Task: estimate the r²SCAN result for Co2 Ga4 Ge1 Zn1(1 1 -1) (P2).
Answer: r²SCAN adsorption energy E_ads of molecularly adsorbed H₂ -0.42 eV

Q: What does r²SCAN give for the (0001) surface of Pd2Ta5Mo2N6 (P3m1)?
A: The r²SCAN adsorption energy E_ads of molecularly adsorbed H₂ is -0.27 eV.

Task: estimate the r²SCAN result for the (111) surface of Ba2Sr3CaSi2O10 (Cmcm).
Answer: r²SCAN adsorption energy E_ads of molecularly adsorbed H₂ -0.13 eV

Task: estimate the r²SCAN result for Bi1 S2 Sc2 Zr1(01-12) (P-3m1).
Answer: r²SCAN adsorption energy E_ads of molecularly adsorbed H₂ -0.21 eV

Task: estimate the r²SCAN result for Mo3 S1 Te3(10-11) (R-3).
Answer: r²SCAN adsorption energy E_ads of molecularly adsorbed H₂ -0.42 eV

Task: estimate the r²SCAN result for the (100) surface of orthorhombic MgSiN2 (Pna21).
Answer: r²SCAN adsorption energy E_ads of molecularly adsorbed H₂ -0.20 eV

Task: estimate the r²SCAN result for Cu1 Li1 Pd1 Sn1(1 1 0) (F-43m).
Answer: r²SCAN adsorption energy E_ads of molecularly adsorbed H₂ -0.06 eV

Q: What does r²SCAN give for K5 Nb1 O5(0 1 0) (C2/c)?
A: The r²SCAN adsorption energy E_ads of molecularly adsorbed H₂ is -0.12 eV.

Task: estimate the r²SCAN result for the (10-11) surface of Tb2OSeF2 (P63/m).
Answer: r²SCAN adsorption energy E_ads of molecularly adsorbed H₂ -0.17 eV

Task: estimate the r²SCAN result for Mo1 Te4 W2(0 0 1) (P-1).
Answer: r²SCAN adsorption energy E_ads of molecularly adsorbed H₂ -0.48 eV

Q: What does r²SCAN give for La3 O6 Y1(21-34) (R-3)?
A: The r²SCAN adsorption energy E_ads of molecularly adsorbed H₂ is -0.12 eV.

Task: estimate the r²SCAN result for Li2 Ni1 Sb2 Zn1(1 0 2) (I-42d).
Answer: r²SCAN adsorption energy E_ads of molecularly adsorbed H₂ -0.41 eV

Q: What does r²SCAN give for As4 Ge2 Hf3(1 0 1) (Pnma)?
A: The r²SCAN adsorption energy E_ads of molecularly adsorbed H₂ is -0.24 eV.

Task: estimate the r²SCAN result for Mo1 O2(1 1 0) (I4₁/a).
Answer: r²SCAN adsorption energy E_ads of molecularly adsorbed H₂ -0.42 eV

Q: What does r²SCAN give for C1 Lu2 Te1(10-14) (R-3m)?
A: The r²SCAN adsorption energy E_ads of molecularly adsorbed H₂ is -0.17 eV.

Task: estimate the r²SCAN result for Mo2 O12 Y5(1 1 -2) (C2/m).
Answer: r²SCAN adsorption energy E_ads of molecularly adsorbed H₂ -0.14 eV